Simulation summary

HSE06-D3(BJ)//r2SCAN+rVV10 with a ωB97M-V cluster correction gives the etch step (*O)3Si(OH) + HF(g) + H2O(g) → (*O)2SiF(OH) + *OH + H2O(g) (HF breaking the Si-O back bond, with H2O as the proton's relay) on non-crystalline SiO2 with free OH at an areal density of 1.4 nm⁻² (scission of the 1.66 Å bond at the Si with starting Si-O bonds of 1.62, 1.63, 1.65 and 1.66 Å, in-plane cell area 1.45 nm²) (remark: r2SCAN+rVV10 missed its lab check on barriers; a lower adsorbed state, with the proton already passed, may exist; one patch of a glass that a learned potential made; one site of one small amorphous model; the surface is metastable, as it has a lower form) an activation barrier (from the adsorbed state) of 0.58 eV.

r2SCAN+rVV10//rev-vdW-DF2 predicts that RuCl2(CO)2(ads) → RuCl2(CO)(ads) + CO(ads) on N-covered Ru(0001), initial N coverage 5.9 atoms nm⁻² (1.02 nm² surface supercell) (remark: the same calculation in rev-vdW-DF2 missed its lab check on clean surfaces' barriers; the layer rearranges into a higher form than its reference, and a lower one may exist; the barrier may be too high, as the path starts above the reactants' lowest state; the saddle has no imaginary mode on a rigid slab) has a reverse activation barrier from the separately adsorbed products of 1.36 eV.